DFT-PBEsol predicts that Li1 Rh1 Sb1 Sc1 (No. 216) has an incompressibility of 119 GPa.
Experiment gives V2O5 (Pmmn) a bulk modulus of 50 GPa. r2SCAN+U+rVV10 predicts that alpha-vanadium pentoxide has an incompressibility of 79 GPa.
DFT-r2SCAN predicts that sodium disilicate (Na2Si2O5) (No. 4) has an incompressibility of 50 GPa.
DFT-r2SCAN gives Hg5 Na1 Pd3 (No. 191) an incompressibility of 61 GPa.
DFT-r2SCAN gives Ba1 Br3 Cl11 W6 (No. 159) an incompressibility of 13 GPa.
DFT-r2SCAN predicts that B6 C6 Li1 Mg1 Na2 (No. 146) has an incompressibility of 141 GPa.
DFT-r2SCAN predicts that ScVCoB6 (P2/m) has an incompressibility of 253 GPa.
DFT-r2SCAN predicts that Al1 Zr7 (No. 225) has an incompressibility of 94 GPa.
DFT-r2SCAN gives B1 Ba1 F1 O4 Ti1 (No. 173) an incompressibility of 66 GPa.
DFT-r2SCAN predicts that Cs1 La1 Ni8 P8 Sr2 (No. 99) has an incompressibility of 75 GPa.
DFT-r2SCAN gives Co1 Pt1 Si1 (No. 216) an incompressibility of 170 GPa.
DFT-r2SCAN gives B12 Mo1 Nb4 Sc1 (No. 191) an incompressibility of 280 GPa.
r2SCAN+rVV10 gives Nb6 Sn1 Te1 (No. 200) an incompressibility of 181 GPa.
DFT-r2SCAN gives Hf5 Mo4 Re2 Ta1 (No. 38) an incompressibility of 199 GPa.
DFT-r2SCAN predicts that Cu3 Mg2 Zn1 (No. 166) has an incompressibility of 98 GPa.
DFT-r2SCAN predicts that Cu5 Te4 (No. 25) has an incompressibility of 18 GPa.
DFT-r2SCAN gives ordered Mg0.5Zn0.5Sb2 (No. 76) an incompressibility of 39 GPa.
DFT-PBEsol predicts that Cu6 Mg4 Rh1 Si6 (No. 229) has an incompressibility of 120 GPa.
DFT-r2SCAN predicts that P9 V5 (No. 8) has an incompressibility of 161 GPa.
r2SCAN+rVV10 predicts that S3 Sc1 Sn1 (No. 148) has an incompressibility of 47 GPa.
r2SCAN+D4 gives Au1 Pt1 Te2 (No. 160) an incompressibility of 56 GPa.
r2SCAN+rVV10 gives MgInAlTe4 (I-4) an incompressibility of 30 GPa.
DFT-PBEsol gives Mg2InN (P-3m1) an incompressibility of 65 GPa.
DFT-r2SCAN gives Al3 O6 Sc1 (No. 146) an incompressibility of 228 GPa.